Computed values

O3-ScNaO2 [R-3m, rhombohedral] by r²SCAN → maximum polar LO phonon wavenumber 659 1/cm
AlInS3 [Cmc21, orthorhombic] by r2SCAN and r2SCAN+rVV10 → maximum polar LO phonon wavenumber 426 1/cm
calcium dialuminate [C2/c, monoclinic] by r²SCAN → maximum polar LO phonon wavenumber 1007 1/cm
RbFeS2O8 [P-3, trigonal] by r2SCAN+U and HSE06 → maximum polar LO phonon wavenumber 1275 1/cm
VTaCa2O6 [P21/c, monoclinic] by r2SCAN+U and HSE06 → maximum polar LO phonon wavenumber 783 1/cm
K3GeO3NH2 [P-1, triclinic] by r²SCAN → maximum polar LO phonon wavenumber 3365 1/cm
Ga2MnTeS3 [P1, triclinic] by r2SCAN and HSE06 → maximum polar LO phonon wavenumber 374 1/cm
CdBi2Cs4Cl12 [R-3m, rhombohedral] by r2SCAN and r2SCAN+rVV10 → maximum polar LO phonon wavenumber 293 1/cm
BaGaAlO4 [C2] by r²SCAN → maximum polar LO phonon wavenumber 893 1/cm
ordered W0.25Mo0.75Te0.5Se1.5 [P3m1, trigonal] by r2SCAN and r2SCAN+rVV10 → maximum polar LO phonon wavenumber 350 1/cm
AlF3 [Pm-3m] by r²SCAN → maximum polar LO phonon wavenumber 814 1/cm
SrNaP [P-62m, hexagonal] by r2SCAN and r2SCAN+rVV10 → maximum polar LO phonon wavenumber 291 1/cm
YAgS2 [P-421m] by r²SCAN → maximum polar LO phonon wavenumber 328 1/cm
half-Heusler HfIrSb [F-43m] by r²SCAN → maximum polar LO phonon wavenumber 204 1/cm
Ba3SnP3 [P21/c] by r2SCAN and r2SCAN+rVV10 → maximum polar LO phonon wavenumber 339 1/cm
BiAs2S4 [P1, triclinic] by r2SCAN and r2SCAN+rVV10 → maximum polar LO phonon wavenumber 397 1/cm
GeB4O7 [Pmn21, orthorhombic] by r²SCAN → maximum polar LO phonon wavenumber 1361 1/cm
Ca2AsO4Cl [Pbcm, orthorhombic] by r²SCAN → maximum polar LO phonon wavenumber 898 1/cm
monoclinic hafnium molybdate [C2/c, monoclinic] by r²SCAN → maximum polar LO phonon wavenumber 1023 1/cm
O2BiF6 [P-1, triclinic] by r2SCAN+rVV10 and HSE06 → maximum polar LO phonon wavenumber 1822 1/cm
AuAsOS [P21] by r²SCAN → maximum polar LO phonon wavenumber 818 1/cm
double perovskite Ti2MnCaO6 [P42mc, tetragonal] by r2SCAN+U and HSE06 → maximum polar LO phonon wavenumber 793 1/cm
MnCu2SiSe4 [Pmn21, orthorhombic] by r2SCAN and HSE06 → maximum polar LO phonon wavenumber 425 1/cm
MgBeS2 [I-42d] by r²SCAN → maximum polar LO phonon wavenumber 590 1/cm